DFT results

DFT-r2SCAN gives V2Co3Ni (Cmmm) (at 5 GPa) a unit-cell parameter a of 3.558 Å, a lattice parameter b of 10.78 Å, a c-axis length of 3.351 Å, a theoretical density of 8.719 g cm⁻³, a mean nearest-neighbour distance of 2.419 Å and a minimum first-shell distance around Ni of 2.444 Å.
MS-B86bl predicts that barium titanium selenide (Ba3Ti2Se6) (I4/mmm) (remark: doubtful) has a DOS within ~0.4 eV of EF of 0.553 states/eV per atom, an electron spin polarization in an energy window around EF of 74.82 % and a largest local magnetic moment (spin contribution) of 0.719 μ_B.
DFT-r2SCAN predicts that Mn4RhAu3 (I4/mmm) (remark: not the ground state; doubtful: it relaxed to a cell whose proportions differ from the given one's by over 8%) has a ΔEf of -0.32 eV per atom.
DFT-r2SCAN gives α-quartz GeO2 (P3121) (+3% biaxial strain in the (0001) plane) a strain energy of 5.411 meV per atom and an average in-plane stress (tensile positive) of 2.035 GPa.
PET-MAD-S 1.6+D3(BJ) (machine-learned potential) predicts that magnesium cadmium zinc oxide (MgCd2ZnO4) (Pmm2) has a volume of 13.7 Å³/atom.
revTPSS predicts that copper zinc iodide (Cu2ZnI4) (P-42m) has a ΔEf of -0.31 eV per atom.
DD-r2SCANH gives zinc-blende strontium monoxide (F-43m) a calculated direct band gap of 6.193 eV. In the lab, SrO (NaCl type, Fm-3m) shows a smallest direct gap of 5.79 eV (single crystal, 2 K, direct gap at X point).
DFT-PBEsol predicts that Cu2GaAl2 intermetallic (P-3m1) has a basal-plane resistivity scaling figure of merit (ρ0λ) of 9.617 10⁻¹⁶ Ω m², a (ρλ)_c of 14.01 10⁻¹⁶ Ω m², a Poisson's ratio (Hill) of 0.355, a longitudinal wave velocity of the polycrystalline aggregate of 5.220 km/s, an aggregate shear-wave velocity VS of 2.473 km/s and a θD from the mean sound velocity of 339.5 K.
HSE03 gives YOs2GeAs (I4mm) a calculated energy band gap of 0.00 eV.
MS-B86bl predicts that calcium nickel zinc silicide (CaNiZnSi2) (I-4m2) has a volume of 16.4 Å³/atom.
rVV10 gives 2H-niobium(IV) selenide a frequency of the lowest Γ-point optical mode (negative values denote imaginary frequencies) of 16.26 1/cm.
rigid-ion Morse (force field) gives GdCuO2 (P63/mmc) (at 1.5 GPa) (remark: doubtful: it relaxed to a cell whose proportions differ from the given one's by over 8%) a volume of 15.6 Å³/atom.